C diffusion along the Σ9 (221)[1-10] symmetric tilt grain boundary in fcc Ir by PBEsol (remark: the same calculation in r2SCAN missed its lab check) -> E_seg relative to the most stable bulk Ir site (negative = bound) -1.71 eV
interstitial H in amorphous Sn-Zn oxide (Sn:Zn = 1:2), 154-atom sample no. 4, Fermi level at the conduction band minimum, against ½H2 by DD-PBE0 (remark: a learned potential made the glass; the activation energy is too high, to judge by measurements on In-Ga-Zn oxides) -> sum of the lowest formation energy and the long-range migration barrier, charge +1 0.32 eV
surface reaction SiClI3_ads → SiI3_ads + Cl_ads on CoSi2(110), Co/Si termination by RPBE//rev-vdW-DF2 (remark: not checked against measurements) -> reaction energy with each species adsorbed separately -0.96 eV
a-InGaZnO4, reaction Ga-O + HBr → Ga-Br + H-O of one molecule with one Ga-O bond, representative 1.89 Å Ga–O bond, attacked Ga with 5 O neighbours, leaving O with 2 Ga, 1 Zn, 1 In at 97°, 99°, 136° to the bond by r2SCAN+rVV10 (remark: a learned potential made the glass; other bonds change too; the molecule falls apart with no barrier; the attacked bond doesn't fully break; includes a lasting rearrangement of the glass) -> ZPE correction to ΔE_rxn (relative to the separated gas molecule and glass) 0.18 eV